DFT results

[PBEsol] OH-terminated α-cristobalite SiO2(101) with 4.9 single Si-OH groups per nm², band of the antisymmetric deformation of CH3 bonded to N (4 modes per cell) at the reacting site before the step O-Hf(C5H5)(NMe2)(OH)* + H2O → O-Hf(C5H5)(OH)2* + HNMe2 (earlier: HfCp(NMe2)3 binds at O-H and loses NMe2 as HNMe2, then H2O replaces the grafted group's NMe2 with OH, releasing HNMe2), 1.6 nm² cell (remark: not checked against measurements): infrared intensity (per cell, field normal to the surface) = 9.1 km/mol